Computed values

With vdW-DF-cx, we obtain for ordered MgTe0.5S0.5 in Pm, monoclinic a mixing enthalpy with respect to R3m MgS and R3m MgTe of 30.60 meV per atom.